DFT results

When Si at the Ta position (SiTa) in hexagonal tantalum diboride (TaB<sub>2</sub>) (P6/mmm) is calculated with r²SCAN, the Bader charge on Si is 0.98 e, the Si magnetic moment is 0 Bohr magnetons, the defect relaxation volume is 1.1 Å^3, the minimum Si-B distance is 2.22 Å and the minimum Si-Ta distance is 2.80 Å. We ran r²SCAN on Sc at the Si position (ScSi) in sinoite (disilicon dinitride oxide) (charge -1, atom: Si with 1 O at 1.59 Å and 3 N at 1.73 Å, 3.2 Å from the defect) and found that its ground-state q<sub>Bader</sub>(Si) is 3.11 e and its Bader charge difference Δq of Si (defective minus pristine crystal) is -0.02 e. We ran r²SCAN on r²SCAN+rVV10 geometries on a Si atom (in Cl2Si; bonded to 2 Cl, and to Cl and Si of the surface) of reacted SiCl2 (turned into Cl3Si (with Cl from the slab, on Si)) on Si(100)-(2×1), with one Cl on each dimer atom (coverage 0.85 per nm²) (remark: other products may be lower) and found that its Bader atomic charge q(Si) in the electronic ground state is 2.04 e, its net Bader charge of the core-ionized silicon atom, core-hole charge included is 1.37 e and its increase in the adsorbate's Bader electron population with the core hole (an overestimate of the charge transfer) is 1.00. When a surface Si atom (bonded to 3 N, and to Cl of the adsorbate; 0.3 Å below the adsorbate-free surface's top heavy atom; one of 2 alike) beside intact adsorbed SiHCl3 on bare β-Si<sub>3</sub>N<sub>4</sub> (0001) surface (surface coverage 0.67 nm⁻²) is calculated with r²SCAN on r²SCAN+rVV10 geometries (remark: the surface is metastable, as it has a lower form; at best metastable, as a reacted form is lower), the Bader atomic charge q(Si) in the electronic ground state is 2.99 e, the net Bader charge of the core-ionized silicon atom, core-hole charge included is 2.80 e and the range of initial-state Si 2p3/2 core-level shifts among like atoms (max − min) is 0.23 eV. When a Sc–P defect pair (ScSi–PSi) in 4H-silicon carbide (polytype 4H, defect charge 0, Si position with 4-fold C coordination at 1.88-1.89 Å) is calculated with r²SCAN, the net Bader charge of one silicon atom located 3.5 Å from the centre of the defect is 2.74 e, the net Bader charge of one carbon atom located 3.5 Å from the centre of the defect is -2.65 e, the net Bader charge of one silicon atom located 4.0 Å from the centre of the defect is 2.72 e, the ⟨q<sub>Bader</sub>⟩ over 2 Si atoms at 4.1 Å from the defect centre is 2.74 e, the net Bader charge of one silicon atom located 4.6 Å from the centre of the defect is 2.75 e and the net Bader charge of one silicon atom located 4.7 Å from the centre of the defect is 2.75 e. We ran r²SCAN on r²SCAN+rVV10 geometries on a Si atom (in SiH3; bonded to 3 H, and to S of the surface) of the adsorbed product of the step S-H* + SiH3(NiPr2) → S-SiH3* + HNiPr2 on (SH + H)/Ge(100)-(2×1) (one pair per dimer, all SH on one side of the row) (surface coverage 0.78 nm⁻²) (remark: the product may have lower forms) and found that its Bader atomic charge q(Si) in the electronic ground state is 2.58 e, its net Bader charge of the core-ionized silicon atom, core-hole charge included is 1.53 e and its increase in the adsorbate's Bader electron population with the core hole (an overestimate of the charge transfer) is 0.80. We ran r²SCAN on a Si–Al defect pair (SiGe–AlGe) in hexagonal germanium dioxide (charge -1, atom: Si with 4 O at 1.59 to 1.65 Å, part of the defect) and found that its ground-state q<sub>Bader</sub>(Si) is 3.23 e. When a Li–Hf defect pair (Li<sub>i</sub>–Hf<sub>Si</sub>) in α-quartz silica (P3<sub>2</sub>21) (in the q = +1 charge state) is calculated with r²SCAN, the net Bader charge of one silicon atom located 4.0 Å from the centre of the defect is 3.22 e, the ⟨q<sub>Bader</sub>⟩ over 2 Si atoms at 4.1 Å from the defect centre is 3.23 e and the ⟨q<sub>Bader</sub>⟩ over 2 O atoms at 5.1 Å from the defect centre is -1.61 e. We ran r²SCAN on r²SCAN+rVV10 geometries on a surface Si atom (bonded to Si and 4 Ti, and to W of the adsorbate; level with the adsorbate-free surface's top heavy atom) beside intact adsorbed W(NtBu)2(NMe2)2 on bare (001) surface of C54-TiSi<sub>2</sub> (surface coverage 0.64 nm⁻²) (remark: the thin slab distorts; the surface is metastable, as it has a lower form; partly dissociated, with a bond stretched by over 18%; a bond of the surface opens) and found that its Bader atomic charge q(Si) in the electronic ground state is -0.58 e and its net Bader charge of the core-ionized silicon atom, core-hole charge included is -1.11 e. We ran r²SCAN on r²SCAN+rVV10 geometries on a Si atom (bonded to N and 3 C) of intact adsorbed SiMe3(NMe2) on clean In<sub>0.5</sub>Ga<sub>0.5</sub>As(110) slab (surface coverage 0.69 nm⁻²) (remark: the alloy is an ordered stand-in) and found that its Bader atomic charge q(Si) in the electronic ground state is 2.84 e, its net Bader charge of the core-ionized silicon atom, core-hole charge included is 2.07 e and its increase in the adsorbate's Bader electron population with the core hole (an overestimate of the charge transfer) is 0.14. We ran r²SCAN on a Zr–Si defect pair (ZrHf–SiHf) in monoclinic hafnium oxide (charge 0, atom: Si with 4 O at 1.64 to 1.73 Å, part of the defect) and found that its ground-state q<sub>Bader</sub>(Si) is 3.16 e. When a Si atom (bonded to 3 Co of the surface) of reacted SiI4 (split into Si (on Co) and 4 × I (on Co)) on clean Co(0001) (surface coverage 1.19 nm⁻²) is calculated with r²SCAN on r²SCAN+rVV10 geometries (remark: other products may be lower), the Bader atomic charge q(Si) in the electronic ground state is 0.36 e, the net Bader charge of the core-ionized silicon atom, core-hole charge included is -0.24 e, the ground-state μ<sub>spin</sub>(Si) is -0.14 Bohr magnetons, the site-resolved Si spin moment after core-hole creation is -0.08 Bohr magnetons and the increase in the adsorbate's Bader electron population with the core hole (an overestimate of the charge transfer) is 1.53. When a Si atom (in C3H9Si; bonded to 3 C, and to O of the surface) of reacted SiMe3Cl (split into C3H9Si (on O) and Cl (on Al)) on Al<sub>2</sub>O<sub>3</sub>(1-102) (α phase, clean surface) (surface coverage 0.82 nm⁻²) is calculated with r²SCAN on r²SCAN+rVV10 geometries (remark: other products may be lower), the Bader atomic charge q(Si) in the electronic ground state is 2.88 e, the net Bader charge of the core-ionized silicon atom, core-hole charge included is 2.12 e and the increase in the adsorbate's Bader electron population with the core hole (an overestimate of the charge transfer) is 0.25. We ran r²SCAN on Si at a substitutional site (SiRu) in hexagonal ruthenium (Ru) (P6<sub>3</sub>/mmc) (supercell size: 96 sites) and found that its Bader charge on Si is 0.34 e, its minimum Si-Ru distance is 2.64 Å, its Si off-site displacement is 0.00 Å, its CN(Si) is 12, its defect relaxation volume is -1.0 Å^3 and its lowest principal component of the defect's elastic dipole is -2.7 eV. We ran r²SCAN on r²SCAN+rVV10 geometries on a Si atom (in C5H16NSi, which has no bond to the surface; bonded to 3 C and N) of reacted SiMe3(NMe2) (turned into C5H16NSi (with H from the slab, with no bond to the surface)) on GaAs(100)-(2×2), ending in As dimers with one H each (surface coverage 0.78 nm⁻²) (remark: other products may be lower) and found that its Bader atomic charge q(Si) in the electronic ground state is 2.83 e, its net Bader charge of the core-ionized silicon atom, core-hole charge included is 1.99 e and its increase in the adsorbate's Bader electron population with the core hole (an overestimate of the charge transfer) is 0.15. When Si on Mo's site in MoP (P-6m2) is calculated with r²SCAN, the Bader charge on Si is 0.92 e, the Si magnetic moment is 0 Bohr magnetons, the defect relaxation volume is 4.3 Å^3, the minimum Si-P distance is 2.35 Å and the minimum Si-Mo distance is 2.77 Å. We ran r²SCAN on r²SCAN+rVV10 geometries on a Si atom (bonded to 2 H and 2 N) of intact adsorbed SiH2(NEt2)2 on bare Ir(111) (coverage 0.63 per nm²) (remark: at best metastable, as a reacted form is lower; a charge-transfer final state, so the main line may lie higher) and found that its net Bader charge of the core-ionized silicon atom, core-hole charge included is 2.42 e and its increase in the adsorbate's Bader electron population with the core hole (an overestimate of the charge transfer) is 0.50. When Au at the Si position (AuSi) in zinc-blende Si<sub>0.5</sub>Ge<sub>0.5</sub> (an ordered alloy, charge -1, atom: Si with 4 Ge at 2.35 to 2.40 Å, 4.0 Å from the defect) is calculated with r²SCAN (remark: the ground state's spin is unsure), the ground-state q<sub>Bader</sub>(Si) is 0.40 e and the Bader charge difference Δq of Si (defective minus pristine crystal) is 0.05 e. When a Si atom (in SiH3; bonded to 3 H, and to 3 Ni of the surface) of the adsorbed product of the step SiH4 → SiH3* + H* on clean Ni(111) (surface coverage 1.20 nm⁻²) is calculated with r²SCAN on r²SCAN+rVV10 geometries (remark: the product may have lower forms), the Bader atomic charge q(Si) in the electronic ground state is 1.82 e, the net Bader charge of the core-ionized silicon atom, core-hole charge included is 0.56 e and the increase in the adsorbate's Bader electron population with the core hole (an overestimate of the charge transfer) is 1.33. When Si on N's site in TiTaN2 (I41/amd) (an ordered alloy) is calculated with r²SCAN, the Bader charge on Si is -1.19 e, the Si magnetic moment is 0 Bohr magnetons, the defect relaxation volume is 14.2 Å^3, the minimum Si-Ti distance is 2.30 Å, the minimum Si-Ta distance is 2.36 Å and the minimum Si-N distance is 2.90 Å. When Si diffusing interstitially in tetragonal Nb<sub>4</sub>N<sub>3</sub> (I4/mmm) is calculated with r²SCAN, the q<sub>Bader</sub>(Si) at the transition state is -0.37 e, the transition-state silicon magnetic moment is 0 Bohr magnetons, the saddle-point relaxation volume is 16.7 Å^3, the shortest Si-Nb interatomic distance at the saddle point is 2.19 Å and the shortest Si-N interatomic distance at the saddle point is 2.79 Å. We ran r²SCAN on r²SCAN+rVV10 geometries on a Si atom (in Cl3Si; bonded to 3 Cl, and to Ti of the surface; one of 2 alike) of the adsorbed product of the step Si2Cl6 → SiCl3* + SiCl3* (SiCl3 = trichlorosilyl) on clean TiN(100) slab (surface coverage 0.86 nm⁻²) (remark: the product may have lower forms) and found that its Bader atomic charge q(Si) in the electronic ground state is 1.59 e, its net Bader charge of the core-ionized silicon atom, core-hole charge included is 1.07 e and its increase in the adsorbate's Bader electron population with the core hole (an overestimate of the charge transfer) is 0.80. We ran r²SCAN on r²SCAN+rVV10 geometries on a Si atom (bonded to 3 H and N) of intact adsorbed SiH3(NMe2) on clean Al(111) (surface coverage 0.91 nm⁻²) and found that its Bader atomic charge q(Si) in the electronic ground state is 2.69 e, its net Bader charge of the core-ionized silicon atom, core-hole charge included is 1.74 e and its increase in the adsorbate's Bader electron population with the core hole (an overestimate of the charge transfer) is 0.61. We ran r²SCAN on a Si–Si defect pair (SiY–SiY) in cubic yttrium oxide (charge +2, on the Y site with 6 O at 2.25 to 2.33 Å, atom: Si with 4 O at 1.66 to 1.69 Å, part of the defect) and found that its ground-state q<sub>Bader</sub>(Si) is 3.17 e.